Simulation summary

trigonal CsGeBiI6 [P-31c] / TASK (remark: doubtful) / mean electron mass 1.11 electron masses
monoclinic BaPbHgO2Cl2 [Cm], at the lattice parameters of BaPbHgO2Br2 / DFT (LDA) / mean electron mass 0.81 electron masses
α-tin selenide, strained +6.75% in shear between [100] and [001] / MS2 / mean electron mass 0.20 electron masses
orthorhombic Ag2UO4 [Cmmm] / DFT-r2SCAN / mean electron mass 4.82 electron masses